Computed values

Crystal & Symmetry & Case & Theory & Result \\
\hline
WTaN & P4/nmm & - & MACE-MPA-0 (machine-learned potential) & cell volume per atom 12.4 Å^3/atom \\
elemental sulfur & C2/c & +0.75% equibiaxial strain in (100) & HSE06+D3 & average electron effective mass 1.05 m_0 \\